Calculated properties

Pd4Ag5 (space group C2/m) by DFT (r2SCAN) -> formation energy -0.07 eV/atom